According to DFT (PBEsol), Na₄RuIrO₆ (space group C2) (uniaxially strained by +1.5% along [100]) has a longest Ir bond length in the first coordination shell of 2.057 Å and an average transverse strain of -0.430 %.